transition-state theory on ωB97M-V//PBE0-D3(BJ) gives the gas-phase reaction Y(Me-amd)3 + H2O → Y(OH)(Me-amd)2 + HMe-amd (Me-amd: N,N'-dimethylacetamidinato) (remark: not checked against measurements; the saddle lies below the separated products; the reactants first form a complex; the barrier from the reactants' complex may be much higher) a lg(k′/s⁻¹) at 400 °C and 100 Pa coreactant partial pressure, pseudo-first-order of 6.5.

transition-state theory on r²SCAN-D4//PBE0-D3(BJ) predicts that the gas-phase reaction Ir(iPr-amd)(chd) + H2 → IrH(chd) + HiPr-amd (chd: 1,3-cyclohexadiene, iPr-amd: N,N'-diisopropylacetamidinato) (remark: not checked against measurements; the saddle lies below the separated products; oxidative addition wasn't searched) has a lg(k′/s⁻¹) at 300 °C and 100 Pa coreactant partial pressure, pseudo-first-order of -2.4 and a lg(k′/s⁻¹) at 400 °C and 100 Pa coreactant partial pressure, pseudo-first-order of -0.3.